* baddeleyite-type HfO2, Al substitutional on Hf next to a Ta substitutional on Hf, charge -1, spin 1/2, about C1 symmetry, nucleus: Al with 6 O at 1.85 to 2.10 Å, part of the defect, 3.76 Å from the atom with the most spin: PBEsol on HSE06 geometries (remark: the isotropic part lacks core polarization) isotropic component of the aluminum-27 hyperfine interaction 4.05 MHz, axial part b of the aluminum-27 hyperfine interaction (A∥ = A_iso + 2b) 0.44 MHz
* elementary step H2O2_ad → 2 OH_ad on Mo(110) with an O precoverage of 10.7 × 10¹⁴ atoms/cm², in-plane cell area 1.12 nm²: RPBE//rev-vdW-DF2 (remark: the layer has a lower arrangement that the search missed; no saddle, as the path falls straight to the products) highest energy on the proposed pathway, referenced to products adsorbed on separate slabs 4.80 eV